DFT results

Compound & Space group & Method & Remark & Mean interatomic distance between nickel and its 8 nearest neighbouring atoms [angstrom] \\
\hline
tetragonal NiZr$_{4}$ & I4/m, no. 87 & r2SCAN meta-GGA & doubtful: the cells may differ in a second way, such as a distortion that only some of them made, so their differences needn't come from the stated change & 2.791 \\